First-principles data

Calculations on an O atom (neighbours Ga at 1.83 Å (which has 4 O), Ga at 1.87 Å (4 O), In at 2.16 Å (5 O); 2.41 Å from the defect) at an O vacancy (charge +2; the missing O was bonded to 3 In and 1 Ga; nearest metals In at 2.2 Å, In at 2.3 Å, Ga at 2.3 Å, In at 2.7 Å and In at 3.4 Å) in amorphous InGaZnO4 quenched at 270 K/ps with r2SCAN with half a core hole (remark: such values missed their lab check; a learned potential made the glass; the structure isn't a minimum in HSE06) yield an O K-edge onset energy relative to that of the same atom in the defect-free cell of 0.08 eV and an O K-edge absorption centroid shift relative to the same atom without the defect of -0.15 eV.